When the dissociation of adsorbed N2H4 into 2 adsorbed NH2 on Mo(110) with 1.1 preadsorbed C6H6 per nm² (1.75 nm² cell) is calculated with harmonic transition-state theory on optB88-vdW//rev-vdW-DF2 (remark: the same calculation in rev-vdW-DF2 missed its lab check on clean surfaces' barriers; any barrier to entering the layer is left out), the log10 of the reactive sticking probability at 300 °C, assuming no blocking by the layer is 0.0.
When the reaction chd* → cyclo[CH2CHCHCHCHCH]* + H* on Ru(0001) precovered with 1.3 dmpd per nm² (1.59 nm² cell, chd: 1,3-cyclohexadiene, dmpd: 2,4-dimethylpentadienyl) is calculated with harmonic transition-state theory on RPBE//rev-vdW-DF2 (remark: any barrier to entering the layer is left out; may be too fast, as any rise to the separated fragments isn't counted), the log10 of the reactive sticking probability at 300 °C, assuming no blocking by the layer is -4.5.
When the reaction Rh(acac)(cod)* → Rh(acac)* + cod* on Rh(111) precovered with 5.1 O per nm² (1.57 nm² cell, acac: acetylacetonate, cod: 1,5-cyclooctadiene) is calculated with harmonic transition-state theory on r2SCAN+rVV10//rev-vdW-DF2 (remark: the same calculation in rev-vdW-DF2 missed its lab check on clean surfaces' barriers; the barrier may be far too high, as the path may not begin at the reactant's lowest pose; any barrier to entering the layer is left out; only an estimate, as no saddle converged; the slab's lower magnetic state isn't used; may be too fast, as any rise to the separated fragments isn't counted), the log10 of the reactive sticking probability at 300 °C, assuming no blocking by the layer is -0.9.